substitutional Cu on the Ni site at the Σ5(210)[001] symmetric tilt grain boundary of CsCl-type NiAl, solute coverage 2.73 atoms/nm²
functional: LAK + Landauer transport
remark: the same calculation in r2SCAN missed its lab check on pure metals' clean boundaries; may not be converged
segregation-induced change in GB specific resistance: 0.052 fΩ m²
specific resistance: 0.903 fΩ m²
average probability of electron reflection: 47.8 %
areal Landauer conductance: 0.5296 ×10¹⁵ S/m²

beta-Ga2O3 (C2/m), P on O's site, on the O site with 3 Ga neighbours at a mean 1.91 Å, net spin 1 μB at charge +2 and 0 μB at charge +1, in a metastable form at charge +1
functional: DD-r2SCAN
remark: one charge is never the lowest (negative U)
(2+/1+) thermodynamic transition level above the valence band edge: 2.88 eV
(2+/1+) thermodynamic transition level below the conduction band edge: 2.66 eV